harmonic transition-state theory on RPBE//rev-vdW-DF2 predicts that the reaction MoOF2* → MoOF* + F* on Mo(111) has a decadic logarithm of the forward rate coefficient in s⁻¹ at 200 °C of 11.7, a decadic logarithm of the forward rate coefficient in s⁻¹ at 300 °C of 12.0, a decadic logarithm of the forward rate coefficient in s⁻¹ at 400 °C of 12.1 and a log10 of the backward rate constant in site⁻¹ s⁻¹ at 300 °C and unit coverages of 11.0.